{"compound": "Re8RuOs", "space_group": "Amm2", "method": "r2SCAN", "average volume per atom [Å3/atom]": 14.5}
{"compound": "InSn2Se4", "space_group": "R-3m", "system": "(0001) facet", "method": "r²SCAN+rVV10", "work function Φ [eV]": 5.30}
{"compound": "GeW2S6", "space_group": "P-3m1", "method": "r²SCAN+rVV10", "bulk elastic modulus [GPa]": 55}
{"compound": "Ta3C2N", "space_group": "P63/mmc", "method": "r2SCAN", "shear modulus of elasticity [GPa]": 187, "Young modulus [GPa]": 473}